According to r²SCAN, Ti$_{2}$AlN MAX phase (P = 15 GPa) has a density of states within about 0.2 eV of the Fermi level of 0.418 states/eV per atom.
At the PBEsol level, tetragonal TaAl (space group P4/mmm, #123) shows a lattice constant a of 2.805 Å, a lattice constant c of 4.160 Å, a density of 10.55 g/cm³ and a mean distance to the nearest neighbour of 2.805 Å.